ordered GdMg<sub>0.5</sub>Zn<sub>0.5</sub> [P4/mmm, No. 123] by GGA-PBE => maximum local moment m<sub>max</sub> 7.13 μB, magnetization 1.69 T, absolute value of the spin polarization at E<sub>F</sub> 3 %, min(E<sub>non</sub>-FM) − E<sub>FM</sub> 5.6 meV per magnetic atom
Rh<sub>3</sub>VTi<sub>2</sub>As<sub>3</sub> [Imm2, No. 44] by r²SCAN (remark: the magnetic order is undecided) => maximum local moment m<sub>max</sub> 1.21 μB, magnetization 0.08 T, absolute value of the spin polarization at E<sub>F</sub> 100 %, min(E<sub>non</sub>-FM) − E<sub>FM</sub> 1 meV per magnetic atom
CuCaO<sub>2</sub> [Cmmm, No. 65] by r²SCAN => maximum local moment m<sub>max</sub> 0.51 μB, magnetization 0.00 T, min(E<sub>non</sub>-FM) − E<sub>FM</sub> -108 meV per magnetic atom; vs measured: CuCaO2 (P4/mmm): ordered moment = 0.51 μB (for Cu)
Al<sub>3</sub>Pd<sub>2</sub>Np [P6/mmm, No. 191] by GGA-PBE => maximum local moment m<sub>max</sub> 3.61 μB, magnetization 0.00 T, absolute value of the spin polarization at E<sub>F</sub> 0.0 %, min(E<sub>non</sub>-FM) − E<sub>FM</sub> -30 meV per magnetic atom
VMgLiF<sub>6</sub> [P4<sub>2</sub>nm, No. 102] by r²SCAN+U (remark: the magnetic order is undecided) => maximum local moment m<sub>max</sub> 1.54 μB, magnetization 0.24 T, min(E<sub>non</sub>-FM) − E<sub>FM</sub> 0.0 meV per magnetic atom
CoFeB [Ima2, No. 46] by r²SCAN => maximum local moment m<sub>max</sub> 2.51 μB, magnetization 1.63 T, absolute value of the spin polarization at E<sub>F</sub> 60 %, min(E<sub>non</sub>-FM) − E<sub>FM</sub> 141 meV per magnetic atom
CrMnAs2 [P-3m1] by r²SCAN => maximum local moment m<sub>max</sub> 3.83 μB, magnetization 1.16 T, absolute value of the spin polarization at E<sub>F</sub> 54 %, min(E<sub>non</sub>-FM) − E<sub>FM</sub> 58 meV per magnetic atom
AgSr<sub>2</sub>Si<sub>2</sub>O<sub>7</sub> [P-42<sub>1</sub>m, No. 113] by r²SCAN => maximum local moment m<sub>max</sub> 0.40 μB, magnetization 0.00 T, min(E<sub>non</sub>-FM) − E<sub>FM</sub> -10.7 meV per magnetic atom
MoGaLa<sub>2</sub>O<sub>6</sub> [P2<sub>1</sub>/c, No. 14] by r²SCAN => maximum local moment m<sub>max</sub> 1.43 μB, magnetization 0.00 T
LiMn4O5 [C2/m] by r²SCAN => maximum local moment m<sub>max</sub> 3.93 μB, magnetization 0.00 T, absolute value of the spin polarization at E<sub>F</sub> 0.0 %, min(E<sub>non</sub>-FM) − E<sub>FM</sub> -76 meV per magnetic atom
MnNi2P2 [P21/m] by r²SCAN+rVV10 => maximum local moment m<sub>max</sub> 2.69 μB, magnetization 0.00 T, absolute value of the spin polarization at E<sub>F</sub> 0.0 %, min(E<sub>non</sub>-FM) − E<sub>FM</sub> -26 meV per magnetic atom
HfFeRu4Ge2 [I41/amd] by r²SCAN+rVV10 => maximum local moment m<sub>max</sub> 3.25 μB, magnetization 0.42 T, absolute value of the spin polarization at E<sub>F</sub> 76 %, min(E<sub>non</sub>-FM) − E<sub>FM</sub> 75 meV per magnetic atom
CsFe2O3F [P6322] by r²SCAN => maximum local moment m<sub>max</sub> 3.47 μB, magnetization 0.00 T, min(E<sub>non</sub>-FM) − E<sub>FM</sub> -483 meV per magnetic atom
CrBa<sub>2</sub>F<sub>6</sub> [Pmmm, No. 47] by r²SCAN+U => maximum local moment m<sub>max</sub> 2.90 μB, magnetization 0.00 T, min(E<sub>non</sub>-FM) − E<sub>FM</sub> -26.9 meV per magnetic atom
AlMnLu [P4/nmm, No. 129] by r²SCAN => maximum local moment m<sub>max</sub> 3.71 μB, magnetization 0.00 T, absolute value of the spin polarization at E<sub>F</sub> 0.0 %, min(E<sub>non</sub>-FM) − E<sub>FM</sub> -117.9 meV per magnetic atom
SrLaTi2O6 [I-42m] by r²SCAN (remark: the magnetic order is undecided) => maximum local moment m<sub>max</sub> 0.11 μB, magnetization 0.03 T, absolute value of the spin polarization at E<sub>F</sub> 7 %, min(E<sub>non</sub>-FM) − E<sub>FM</sub> 2 meV per magnetic atom